Computed values

[PBEsol+D3(BJ)] Cs2SbOF5 (I4mm) (remark: doubtful: it includes the strain energy of another functional's geometry): formation enthalpy = -2.5 eV/atom
[LAK] Cd4SeS2Te (Cm, #8) (remark: doubtful: it includes the strain energy of another functional's geometry): formation enthalpy = -0.8 eV/atom
[HSE06] SrAgVTe3 (P21/m) (remark: doubtful: it includes the strain energy of another functional's geometry): formation enthalpy = -0.9 eV/atom
[LDA] ZrNbFe2P2 (Pmn2_1, #31) (remark: doubtful: it includes the strain energy of another functional's geometry): formation enthalpy = -1.2 eV/atom
[mBEEF] Sc2Cu2Zn (P4/mbm, #127) (remark: doubtful: it includes the strain energy of another functional's geometry): formation enthalpy = -0.3 eV/atom
[r²SCAN] Zr4Mn (I4/m, #87): formation enthalpy = 0.0 eV/atom
[PET-OMAD-S (machine-learned potential)] Hf5Al (P-62m, #189): formation enthalpy = -0.1 eV/atom
[HSE06] SrSn2Se3 (P-3m1, #164) (remark: doubtful: it includes the strain energy of another functional's geometry): formation enthalpy = -1.0 eV/atom
[r²SCAN] SrPb2TeSe2 (Imm2, #44): formation enthalpy = -1.1 eV/atom
[HSE06] HfTi3C2N2 (P4mm, #99) (remark: doubtful: it includes the strain energy of another functional's geometry): formation enthalpy = -1.4 eV/atom
[PBEsol] ZnSb2 (P21/c): formation enthalpy = 0.0 eV/atom
[HSE06] Sc4In2O (I4/mmm) (remark: doubtful: it includes the strain energy of another functional's geometry): formation enthalpy = -1.2 eV/atom
[r²SCAN] CsRbVF2Br4 (I-4m2, #119): formation enthalpy = -2.2 eV/atom
[MS1] Be3Zn4Te7 (R3m, #160) (remark: doubtful: it includes the strain energy of another functional's geometry): formation enthalpy = -0.4 eV/atom
[BEEF-vdW] monoclinic Cu2GeS3 (remark: doubtful: it includes the strain energy of another functional's geometry): formation enthalpy = -0.4 eV/atom [lab value: formation enthalpy -213.7 kJ/mol (298 K, EMF)]
[PBEsol] Cs2Ca2H2Cl3F (Fmmm, #69): formation enthalpy = -1.9 eV/atom